First-principles data

Task: estimate the rev-vdW-DF2 result for cyclo[C(CH2CH3)(SiH)CHCHCHCH] adsorbed on Si-terminated NiSi2(111).
Answer: Bader charge on the adsorbate (net) -0.86 e, ΔΦ (after minus before adsorption) at one adsorbate per 1.15 nm² -0.54 eV and top harmonic vibrational frequency of the adsorbed species 3089 cm⁻¹